First-principles data

crystal & symmetry & system & method & result \\
\hline
MnCoSn4 & I422 & (100) surface, 12.9 Å film & DFT (PBEsol) & magnetic moment per atom 0.50 Bohr magnetons per atom \\
Ga5AlP5As & #1 & silicon incorporated on the phosphorus sublattice (Si_{P}) (site 5 of 5), 1 in 10 & MACE-MPA-0 (machine-learned potential) & substitution energy E_sub 0.84 eV \\